Compound & Symmetry & Case & Method & Remark & Result & experiment \\
\hline
In2Ag5Cd & #139 & - & SevenNet-0 (machine-learned potential) & doubtful: the cell and its end members may not have kept one structure & energy of mixing ΔE_mix (reference states: Ag3In and Cd3In, both in space group Pm-3m) -11.51 meV/atom & - \\
Al2CuAg & #99 & (110) slab, 6.0 Å thick & LDA & - & average DOS within approximately ±0.2 eV of the Fermi level 0.389 states/eV per atom & - \\
SnSi3O8 & #71 & neutral Si-site vacancy (V(Si)) (6-fold site), supercell size: 36 atoms, reference: pure elements & MACE-MPA-0 (machine-learned potential) & - & E_form 12.96 eV & - \\
Sb3GaSe4Te2 & - & sheet & r²SCAN & - & lattice constant a 4.033 Å; cell parameter along the b axis 7.253 Å; distance between the outermost atomic planes 6.770 Å & - \\
Ga2SeS & #160 & - & HSE06@PBE & - & computed largest spacing between adjacent energy levels near the Fermi level 1.871 eV; computed ε(lowest unoccupied) − ε(highest occupied) 1.871 eV & - \\
InN & F-43m & (110) surface, 5.4 Å film & GGA-PBE & - & EA 4.54 eV & InN (P63mc): electron affinity = 5.7 eV \\
15R-zinc sulfide & #160 & (11-20) slab, 3.8 Å thick & GGA-PBE & - & computed Eg 2.95 eV & bulk ZnS (phase not stated): band gap = 3.7 eV (0 K) \\
BiInIr & #216 & (110) slab, 4.6 Å thick & PW91 & doubtful: it includes the strain energy of another functional's geometry & specific surface energy 0.71 J m-2 & - \\
RuB2 & Pmmn & (100) surface, 4.3 Å film & r²SCAN & - & mean nearest-neighbour (NN) spacing 1.864 Å; geometric slab thickness excluding atomic radii 2.689 Å; min. internuclear distance 1.711 Å & - \\
ZrHf3 & #187 & - & PET-OMat-S (machine-learned potential) & without LO-TO splitting & maximum zone-center phonon frequency (no LO-TO splitting) 127 cm⁻¹ & - \\
Cd2SeTe & #160 & Zn replacing Cd (Zn(Cd)) (next to 1 Se and 3 Te), site fraction 1/14 & GGA-PBEsol & - & lattice constant a 4.431 Å; unit-cell edge length c 21.66 Å; average bond length at the dopant site (4 nearest neighbors) 2.573 Å; per-atom volume change ΔV/V0 -1.500 % & - \\
Hf2MoWO10 & Pm & - & GGA-PBEsol & - & average nearest-neighbor distance around W (CN = 4) 1.807 Å; average nearest-neighbor distance around Mo (CN = 4) 1.798 Å & - \\